DFT results

LiAgCl2 [P3m1, #156] by PBE0 -> calculated direct band gap 4.069 eV
ZnTlGaO4 [R3m], at 4.5 GPa by SCAN -> calculated direct band gap 0.808 eV
MoRe2Se4 [P1, #1] by mBJ -> calculated direct band gap 1.420 eV
BaMg2Sb2 [P-3m1] by GW (G0W0@PBE) -> calculated direct band gap 2.102 eV
HgZnS2 [P3m1] by PW91 -> calculated direct band gap 0.301 eV
Al2O3 [Cmc21, #36] by PBEsol -> calculated direct band gap 4.162 eV; vs expt.: Al2O3 (α, R-3c): band gap 8.7 eV (single crystal)
SbNbO4 [P-1, #2] by HSE06@PBE -> calculated direct band gap 3.710 eV; vs expt.: SbNbO4 (Pna21): band gap 3.12 eV (powder)
antifluorite Rb2S [Fm-3m], -1% biaxial strain in the (001) plane by GW (G0W0@LDA) -> calculated direct band gap 3.903 eV